{"formula": "IrFeCoSi", "sg": "F-43m", "xc": "DFT-LDA", "volume [Å³/atom]": 11.7}
{"formula": "RbH8ScN4", "sg": "P4/n, no. 85", "xc": "DFT (PBE)", "electron effective mass m* [m_0]": 0.47}
{"formula": "gray selenium (Se)", "xc": "PBE+D3(BJ)", "K0 [GPa]": 29, "observed": "bulk modulus = 9.1 GPa (hexagonal, 298 K)"}
{"formula": "WS2", "case": "sheet", "xc": "hybrid DFT (HSE06)", "ionization potential [eV]": 6.05}
{"formula": "orthorhombic ZnSiN2", "sg": "Pna21", "case": "at 5 GPa", "xc": "DFT (r2SCAN)", "D_calc [g/cc]": 5.019, "average nearest-neighbour interatomic distance [Å]": 1.800, "smallest separation between any zinc atom and another atom [Å]": 2.011}
{"formula": "vacancy-ordered double perovskite rubidium hexabromostannate", "xc": "LAK", "volume [Å³/atom]": 34.1}
{"formula": "ZrTaSi2", "sg": "Pmmm", "xc": "AM05", "remark": "doubtful: it includes the strain energy of another functional's geometry", "heat of formation [eV atom⁻¹]": -0.47}
{"formula": "YGa2Al3N6", "sg": "P3m1, no. 156", "case": "+3% biaxial strain in the (11-20) plane", "xc": "HSE06@PBE", "calculated minimum direct band gap [eV]": 2.817}
{"formula": "CdMg2Se3", "sg": "P-3m1, no. 164", "xc": "PET-OMat-S (machine-learned potential)", "remark": "without LO-TO splitting", "highest phonon wavenumber at q = 0 (without LO–TO splitting) [cm^-1]": 301}
{"formula": "GaAl2N3", "sg": "P-3m1, no. 164", "case": "+2.4% biaxial strain in the (10-10) plane", "xc": "PET-OMAD-S (machine-learned potential)", "volume [Å³/atom]": 9.0}
{"formula": "Co3Ni2Si10", "sg": "C2/m, no. 12", "case": "+4.5% shear strain between [100] and [010]", "xc": "DFT-LDA", "average nearest-neighbour interatomic distance [Å]": 2.271, "shortest Ni–neighbor distance in the first coordination shell [Å]": 2.282, "d_max from Ni to its first coordination shell [Å]": 2.322}
{"formula": "Lu4GaNbO10", "sg": "Cc, no. 9", "xc": "SevenNet-0+D3(BJ) (machine-learned potential)", "K0 [GPa]": 89}
{"formula": "orthorhombic Ag2SO4", "sg": "Fddd", "case": "-3% biaxial strain in the (100) plane", "xc": "DFT (PBEsol)", "calculated minimum direct band gap [eV]": 1.587}
{"formula": "Hf2ZrTiO8", "sg": "Cm", "case": "+3% uniaxial strain along [001], other dimensions held", "xc": "DFT (PBE)", "electron effective mass m* [m_0]": 1.11}
{"formula": "NbCoCu", "sg": "Imma", "case": "-1.2% uniaxial strain along [001]", "xc": "DFT (PBEsol)", "remark": "doubtful", "magnetic moment [Bohr magnetons per atom]": 0.10}
{"formula": "Ga5P3As2", "sg": "R3m", "case": "+0.5% uniaxial strain along [0001]", "xc": "DFT (PBEsol)", "volume [Å³/atom]": 21.1}